Calculated properties

crystal	space group	case	theory	result
CaLa2HfO6	R-3, no. 148	-	MACE-MPA-0 (machine-learned potential)	softest optical mode frequency at q = 0 (negative if unstable) 89.87 cm⁻¹
Ba3CaGe2O9	P-3m1, no. 164	-	MACE-MPA-0 (machine-learned potential)	softest optical mode frequency at q = 0 (negative if unstable) -132.6 cm⁻¹
SiP2O7	P6_3/m, no. 176	+2% biaxial strain parallel to (0001)	PBEsol	softest optical mode frequency at q = 0 (negative if unstable) 83.68 cm⁻¹; one-third of the trace of the high-frequency dielectric tensor 2.592; zero-frequency electronic refractive index (directional average) 1.610; Δn (n_e − n_o) -0.006
Hf2ZrVN4	Pmmm, no. 47	-	MACE-MPA-0 (machine-learned potential)	softest optical mode frequency at q = 0 (negative if unstable) 71.67 cm⁻¹
beta-InSe	P6_3/mmc, no. 194	-	rev-vdW-DF2	softest optical mode frequency at q = 0 (negative if unstable) 10.76 cm⁻¹
K3TeO3F3	R3, no. 146	-	SevenNet-l3i5 (machine-learned potential)	softest optical mode frequency at q = 0 (negative if unstable) 60.97 cm⁻¹
DyAuPd4	F-43m, no. 216	-	PET-OMat-S (machine-learned potential)	softest optical mode frequency at q = 0 (negative if unstable) 18.10 cm⁻¹
CsCdP3O6	R3	-	PBEsol	softest optical mode frequency at q = 0 (negative if unstable) 64.55 cm⁻¹; one-third of the trace of the high-frequency dielectric tensor 3.462; zero-frequency electronic refractive index (directional average) 1.861; Δn (n_e − n_o) -0.009
ScTaRuIn	P4mm	-	PET-MAD-S 1.6 (machine-learned potential)	softest optical mode frequency at q = 0 (negative if unstable) 79.51 cm⁻¹
BeCd5Te6	P3m1, no. 156	-	PET-OMat-S (machine-learned potential)	softest optical mode frequency at q = 0 (negative if unstable) 19.37 cm⁻¹
YLu2Cu3	P4/mmm, no. 123	-	SevenNet-l3i5 (machine-learned potential)	softest optical mode frequency at q = 0 (negative if unstable) 44.69 cm⁻¹
C10H20MgO12	P-1, no. 2	-	r²SCAN+D3(BJ)	softest optical mode frequency at q = 0 (negative if unstable) 55.64 cm⁻¹
Au4AgCuAl2	R-3m, no. 166	-	EAM (force field)	softest optical mode frequency at q = 0 (negative if unstable) 43.37 cm⁻¹
TiMoS3Se	R3m	-	rVV10	softest optical mode frequency at q = 0 (negative if unstable) 29.04 cm⁻¹
SrIn2S4	I422	-	LDA	softest optical mode frequency at q = 0 (negative if unstable) 51.27 cm⁻¹
YRhH6	R-3m, no. 166	-	PET-OMat-S (machine-learned potential)	softest optical mode frequency at q = 0 (negative if unstable) -61.63 cm⁻¹
Pb2GeO4	I4/mmm, no. 139	-	LDA	softest optical mode frequency at q = 0 (negative if unstable) -68.22 cm⁻¹
BaSrAg2Te2F2	P4mm	-	PET-MAD-S 1.6 (machine-learned potential)	softest optical mode frequency at q = 0 (negative if unstable) 53.29 cm⁻¹
CaCu2AsSb	P3m1	-	PET-OMat-S (machine-learned potential)	softest optical mode frequency at q = 0 (negative if unstable) 61.69 cm⁻¹
NaYPo2	R-3m, no. 166	-	PET-MAD-S 1.6 (machine-learned potential)	softest optical mode frequency at q = 0 (negative if unstable) 69.89 cm⁻¹
In4BiSe3	I4/mmm, no. 139	-	PET-MAD-S 1.6 (machine-learned potential)	softest optical mode frequency at q = 0 (negative if unstable) -26.59 cm⁻¹
Mg2Be3S4Se	Imm2, no. 44	-	PET-OMAD-S (machine-learned potential)	softest optical mode frequency at q = 0 (negative if unstable) 61.29 cm⁻¹
SrAg2Te2	P-3m1, no. 164	-	PBEsol	softest optical mode frequency at q = 0 (negative if unstable) 31.49 cm⁻¹
PtIr3Al4	Im-3m, no. 229	-	PBEsol	softest optical mode frequency at q = 0 (negative if unstable) 84.51 cm⁻¹
ordered Sc0.5In0.5N	R-3m, no. 166	-	PET-MAD-S 1.6 (machine-learned potential)	softest optical mode frequency at q = 0 (negative if unstable) 156.3 cm⁻¹
ordered Ge0.2Si0.8C	P3m1, no. 156	-	GFN1-xTB (tight binding)	softest optical mode frequency at q = 0 (negative if unstable) 117.0 cm⁻¹
Lu2CN2O2	P-3m1, no. 164	-	r2SCAN	softest optical mode frequency at q = 0 (negative if unstable) 86.01 cm⁻¹
ordered Hf0.5Zr0.5O2	P2_1/c, no. 14	-	PBEsol	softest optical mode frequency at q = 0 (negative if unstable) 87.46 cm⁻¹; one-third of the trace of the high-frequency dielectric tensor 4.939; zero-frequency electronic refractive index (directional average) 2.222
ZnAl4As4S	R3m, no. 160	-	PBEsol	softest optical mode frequency at q = 0 (negative if unstable) 49.49 cm⁻¹; one-third of the trace of the high-frequency dielectric tensor 8.849; zero-frequency electronic refractive index (directional average) 2.975
LiScRhSb	F-43m, no. 216	-	HSE06	softest optical mode frequency at q = 0 (negative if unstable) 159.5 cm⁻¹
SbGaCl6	C2, no. 5	-	PET-MAD-S 1.6+D3(BJ) (machine-learned potential)	softest optical mode frequency at q = 0 (negative if unstable) -42.26 cm⁻¹
Mg2ScMoO6	C2/m, no. 12	-	MACE-MPA-0 (machine-learned potential)	softest optical mode frequency at q = 0 (negative if unstable) -75.69 cm⁻¹